Simulation summary

PuTh$_{2}$Na$_{3}$N$_{6}$ (space group C2/m, no. 12) by DFT (r2SCAN) → theoretical minimum direct band gap 1.16 eV, theoretical energy gap including spin-orbit interaction 0.88 eV
HfTlPS$_{5}$ (space group P$\bar{1}$, no. 2) by hybrid DFT (HSE06) → theoretical minimum direct band gap 2.91 eV, theoretical energy gap including spin-orbit interaction 2.69 eV, theoretical smallest direct gap including spin–orbit coupling (SOC) 2.90 eV
AlSr$_{3}$As$_{3}$ (space group Pnma, no. 62) by r2SCAN+rVV10 → theoretical minimum direct band gap 0.92 eV
TmHO (space group F$\bar{4}$3m, no. 216) by hybrid DFT (HSE06) (remark: 4f levels left out) → theoretical minimum direct band gap 5.66 eV
CoTaS4 (space group Pmn21) by hybrid DFT (HSE06) → theoretical minimum direct band gap 0.46 eV, theoretical energy gap including spin-orbit interaction 0.41 eV, theoretical smallest direct gap including spin–orbit coupling (SOC) 0.46 eV
barium fluorotitanate (BaTiF$_{6}$) (space group R$\bar{3}$, no. 148) by hybrid DFT (HSE06) → theoretical minimum direct band gap 7.24 eV, theoretical energy gap including spin-orbit interaction 7.19 eV
C$_{4}$H$_{4}$IN$_{3}$ (space group Cmce, no. 64) by r2SCAN+rVV10 → theoretical minimum direct band gap 2.74 eV, theoretical energy gap including spin-orbit interaction 2.68 eV
C₁₂H₁₂BrIO₂ (space group P1̄) by hybrid DFT (HSE06) → theoretical minimum direct band gap 4.46 eV, theoretical energy gap including spin-orbit interaction 4.28 eV, theoretical smallest direct gap including spin–orbit coupling (SOC) 4.30 eV